DFT results

With BEEF-vdW on rescaled rev-vdW-DF2 geometries, we obtain for inward diffusion of N at the Al-terminated RuAl(100) surface (1.4 N atoms/nm², from its most stable site on the surface to that up to 2.15 Å deep) (remark: not checked against measurements) an overall barrier (without zero-point energy) of 2.80 eV. With HSE06-D3(BJ)//r2SCAN+rVV10 with a ωB97M-V cluster correction, we obtain for the etch step (*Si)2(*SiF)Si• + XeF2(g) → (*Si)2(*SiF)SiF + XeF(g) (the dangling bond taking F from XeF2) on Si(100)-(2×1), with one F on each dimer atom (1.18 nm² cell) (remark: r2SCAN+rVV10 missed its lab check on barriers; no saddle was found; semilocal DFT tends to lower or remove radicals' barriers; the barrier from the intact adsorbed state is unknown) an overall barrier (largest rise from any state to a later one, desorption included) of 0.14 eV. Calculations on the reaction O-H* + SiH3(NiPr2) → O-SiH2(NiPr2)* + H2 (first ligand exchange) on OH-terminated amorphous SiO2 (4.1 OH nm⁻²) (periodic cell with a 1.45 nm² cross section) with RPBE//r2SCAN+rVV10 (remark: r2SCAN+rVV10 missed its lab check on barriers; includes a rearrangement after desorption; one patch of a glass that a learned potential made) yield an overall barrier (largest rise from any state to a later one, desorption included) of 1.71 eV. Calculations on carbon diffusion from below toward the Nb(110) surface (1.6 C nm⁻², initial state: lowest-energy site 2.15–4.3 Å deep, final state: lowest-energy site ≤ 2.15 Å deep) with r2SCAN+rVV10 on rescaled rev-vdW-DF2 geometries yield an overall barrier (without zero-point energy) of 1.80 eV. Calculations on inward transport of hydrogen atoms at the (111)-oriented iridium surface (6 H adatoms per cell (10.3 per nm²), the least tightly bound one going from its lowest-energy adsorbed state to its lowest-energy absorbed state up to 2.15 Å deep, the rest staying on the surface) with rev-vdW-DF2 (remark: not checked against measurements; a lower route may have been missed; the saddle leads to a state with another adatom moved) yield an overall barrier (without zero-point energy) of 1.46 eV, a zero-point correction to the barrier of -0.03 eV and a rate prefactor (300 °C) of 6.2e+12 s⁻¹. Calculations on the reaction O-H* + O-Hf(NEtMe)3* → (O)2Hf(NEtMe)2* + HNEtMe (later ligand exchange; following O-H* + Hf(NEtMe)4 → O-Hf(NEtMe)3* + HNEtMe; the grafted Hf is bonded to two O and one OH of the surface) on amorphous HfO2 with 6.7 OH per nm² (1.19 nm² cell) with RPBE//r2SCAN+rVV10 (remark: r2SCAN+rVV10 missed its lab check on barriers; one patch of a glass that a learned potential made; other bonds change too) yield an overall barrier (largest rise from any state to a later one, desorption included) of 0.03 eV. Calculations on oxygen outdiffusion at the silicon-terminated (111) surface of C54 TiSi2 (axes a < b < c, the most weakly bound atom of an adsorbed layer of 10.3 O atoms/nm² (7 per cell), with the others left on the surface, from its most stable site 2.15 to 4.3 Å deep to that up to 2.15 Å deep) with r2SCAN+rVV10 on rescaled rev-vdW-DF2 geometries (remark: not checked against measurements; the clean surface is partly reconstructed) yield an overall barrier (without zero-point energy) of 0.26 eV. Calculations on hydrogen diffusion from below toward the Rh(110) surface (1.6 H nm⁻², initial state: lowest-energy site 2.15–4.3 Å deep, final state: lowest-energy site ≤ 2.15 Å deep) with BEEF-vdW on rescaled rev-vdW-DF2 geometries yield an overall barrier (without zero-point energy) of 0.34 eV.